Computed values

At the SCAN+rVV10 level, substitutional vanadium on the Te site in PbGeTeO6 in P312, No. 149 (1 in 6) (remark: doubtful: it includes the strain energy of another functional's geometry) shows a substitutional energy of -3.1 eV. At the rVV10 level, Sb substituting for Te (site 1 of 3) in WMoSTe3 in Cm (1 in 12) (remark: doubtful: it relaxed to a cell whose proportions differ from the given one's by over 8%) shows a substitutional energy of 1.0 eV. According to SCAN+rVV10, substitutional Fe on the Cu site in SrCu4Sn in F-43m, No. 216 (1 in 16) (remark: doubtful: it includes the strain energy of another functional's geometry) has a substitutional energy of 0.8 eV. According to HSE06 hybrid DFT, substitutional As on the N site in Mg2NF in I4_1/amd, No. 141 (1 in 10) (remark: doubtful: two programs disagree under PBEsol) has a substitutional energy of 2.8 eV. At the r2SCAN+SOC level, substitutional Sc on the Y site in Y2Rh2In in C2/m, No. 12 (1 in 12) (remark: doubtful: it includes the strain energy of another functional's geometry) shows a substitutional energy of 0.2 eV. At the PET-OMAD-S (machine-learned potential) level, Pb substituting for Ti in anti-CdI2-type Ti2O in P-3m1 (1 in 18) shows a substitutional energy of 3.2 eV. At the DFT (PBEsol) level, substitutional Na on the Ca site in Ca2Ir3O8 in R-3m, No. 166 (1 in 4) shows a substitutional energy of 3.4 eV. At the r2SCAN meta-GGA level, Ge substituting for Al in ScPtGaAl in Cmc21 (1 in 8) shows a substitutional energy of 0.4 eV. At the vdW-DF2 level, substitutional Zr on the Ca site in Ca2Rh4NiB4 in Fmmm, No. 69 (1 in 8) (remark: doubtful: it includes the strain energy of another functional's geometry) shows a substitutional energy of 1.1 eV. At the DFT-LDA level, substitutional Cu on the Sn site in Pb2SnSe2Te in P3m1, No. 156 (1 in 4) (remark: doubtful: it includes the strain energy of another functional's geometry) shows a substitutional energy of 1.3 eV. According to HSE06 hybrid DFT, substitutional Na on the Sr site in SrY2O4 in Cmcm, No. 63 (1 in 4) (remark: doubtful: it includes the strain energy of another functional's geometry) has a substitutional energy of 5.3 eV. At the DFT-LDA level, substitutional Se on the Te site (next to 4 Cd) in Cd3HgTe4 in Amm2, No. 38 (1 in 16) (remark: doubtful: it includes the strain energy of another functional's geometry) shows a substitutional energy of -0.3 eV.